Calculated properties

Compound & Symmetry & System & Method & Remark & Result \\
\hline
Pt₅Co & - & (110) slab, ~8 Å slab cut parallel to {100} of the cubic parent structure, with Fe occupying the outermost Co sites & LDA & - & density of states within about 0.2 eV of the Fermi energy 1.421 states/eV per atom; spin polarization near the Fermi level -8.00 %; highest spin moment of any atom 3.122 μ_B \\
PbYb & P4/mmm, tetragonal & (110) surface plane, 12.5 Å slab & r2SCAN & - & WF 3.34 eV \\
Cs2AgF5 & P4/mmm & Ba substituting for Cs, 25% Ba & PBEsol & doubtful: the moment doesn't fit the electron count, so bands are partly filled on this k-mesh & total spin magnetic moment of the cell 2.5 μ_B; highest spin moment of any atom 0.620 μ_B \\
delta-SnAu & P6₃/mmc, hexagonal & substitutional Fe impurity at the Au site (Fe_Au), 1/16 substitution & r2SCAN+rVV10 & - & substitution energy 0.77 eV \\
Y₂CI₂ & - & substitutional Hf impurity at the Y site (Hf_Y) in a sheet, 1/14 substitution & PET-OMat-S+D3(BJ) (machine-learned potential) & - & substitution energy 0.25 eV \\
Rh3PtGa2 & P2/m & neutral Pt vacancy, 24-atom cell & r2SCAN & - & density of states within about 0.4 eV of the Fermi energy 0.704 states/eV per atom \\
NiVGe & P2₁/m, monoclinic & (001) surface plane, 20.1 Å slab & PBEsol & - & density of states within about 0.2 eV of the Fermi energy 0.709 states/eV per atom \\
PdV & P4/mmm, tetragonal & (110) surface plane, 5.6 Å slab & r2SCAN & - & density of states within about 0.2 eV of the Fermi energy 1.193 states/eV per atom \\
La₃GeS₂ & Immm, orthorhombic & (001) surface plane, 12.5 Å slab & r2SCAN+rVV10 & - & surface energy per unit area 1.03 J m-2 \\
NbWMo & C2/m & (001) surface, 9.0 Å film & r2SCAN & - & density of states within about 0.2 eV of the Fermi energy 0.738 states/eV per atom \\
HfS₃ & P2₁/m, monoclinic & substitutional vanadium impurity at the Hf site, 1/8 substitution & r2SCAN+D3(BJ) & - & lattice parameter a 5.068 Å; b lattice parameter 3.564 Å; length of lattice vector c 8.970 Å; ⟨d⟩ from the doped site to its 8 NNs 2.509 Å; relative change in volume per atom -1.446 % \\
WNbTa₆C₈ & Immm, orthorhombic & neutral vacancy on the Ta sublattice (V_Ta) (site 1 of 3), 32-atom supercell, referenced to the pure elements & LDA & doubtful: it includes the strain energy of another functional's geometry & energy of formation 4.80 eV \\
AgPd₃La₂Ge₄ & C222, orthorhombic & substitutional Si impurity at the Ge site (Si_Ge) (site 1 of 3), 1/12 substitution & r2SCAN & - & lattice parameter a 6.196 Å; b lattice parameter 6.218 Å; length of lattice vector c 10.24 Å; ⟨d⟩ from the doped site to its 4 NNs 2.446 Å; relative change in volume per atom -0.519 % \\
Sc2ZrN3 & P-3m1 & (10-10) surface, 8.3 Å film & PET-OMat-S (machine-learned potential) & - & surface energy per unit area 2.47 J m-2 \\
Al₃Au₇La₂ & P2/m, monoclinic & neutral B in an interstitial position (Bᵢ), 24 atoms/cell & r2SCAN & - & largest atomic shift in the host crystal 0.949 Å \\
SnAuCu & F4̄3m, cubic & (110) surface plane, 10.7 Å slab & PET-MAD-S 1.6 (machine-learned potential) & - & surface energy per unit area 0.88 J m-2 \\